Simulation summary

formula & space group & system & theory & energy of fluorine adsorption with the regularized-restored SCAN (r²SCAN) functional [eV] \\
\hline
Cu$_{3}$AuO$_{4}$(10$\bar{1}$0) surface & P$\bar{6}$m2 & slab: large & DFT (r2SCAN) & 0.56 \\
HfSb(010) surface & Cmcm & slab: large & DFT (r2SCAN) & -1.81 \\
Fe2Pt & I4/mmm & (103) surface, slab: large & DFT (r2SCAN) & -1.27 \\
Cu$_{2}$SbTe$_{2}$(0001) surface & R$\bar{3}$m & slab: large & DFT (r2SCAN) & 0.21 \\
Cu$_{3}$Al$_{10}$Se$_{17}$(001) surface & C2 & slab: large & DFT (r2SCAN) & -0.88 \\
CoPt$_{2}$(0001) surface & P$\bar{3}$m1 & slab: large & DFT (r2SCAN) & 0.94 \\
Pt$_{2}$Ti$_{9}$N$_{8}$(0001) surface & R$\bar{3}$m & - & DFT (r2SCAN) & 0.23 \\
Co$_{7}$Ge$_{2}$(001) surface & Cmcm & slab: large & DFT (r2SCAN) & 0.03 \\
Mo$_{2}$IrPt(001) surface & Pmma & slab: large & DFT (r2SCAN) & -0.68 \\
NiCoTe$_{4}$(110) surface & P2/m & slab: large & DFT (r2SCAN) & 0.16 \\
Mo3NiPt2 & Pmmn & (001) surface & DFT (r2SCAN) & -0.59 \\
NiZr$_{7}$Te$_{14}$(0001) surface & P3 & - & DFT (r2SCAN) & 0.13 \\
NiPt$_{2}$(0001) surface & P$\bar{3}$m1 & slab: large & DFT (r2SCAN) & 0.84 \\
Au$_{2}$Ti$_{4}$N$_{3}$(0001) surface & P$\bar{3}$m1 & slab: large & DFT (r2SCAN) & 0.06 \\
Pt2Hf7N6 & P63/mmc & (0001) surface & DFT (r2SCAN) & -0.12 \\
FePd(001) surface & P4/nmm & slab: large & DFT (r2SCAN) & 0.01 \\
NiCuSb$_{2}$(10$\bar{1}$0) surface & P$\bar{3}$m1 & slab: large & DFT (r2SCAN) & 0.05 \\
Ta$_{4}$BeSi$_{3}$As$_{4}$(001) surface & P$\bar{4}$2m & slab: large & DFT (r2SCAN) & 0.01 \\
B19 TiAu(001) surface & - & - & DFT (r2SCAN) & -1.99 \\
Au2Hf3Zr4N6 & R-3m & (0001) surface & DFT (r2SCAN) & -0.02 \\
Au$_{2}$Ti$_{6}$N$_{5}$(10$\bar{1}$13) surface & R$\bar{3}$m & slab: large & DFT (r2SCAN) & -2.14 \\
Re$_{5}$Al$_{8}$(001) surface & I4/mmm & slab: large & DFT (r2SCAN) & -2.11 \\
ScMnFe$_{5}$InSn$_{5}$(001) surface & Cmmm & slab: large & DFT (r2SCAN) & -0.98 \\
Ru3Al2 & I4/mmm & (001) surface, slab: large & DFT (r2SCAN) & -2.17 \\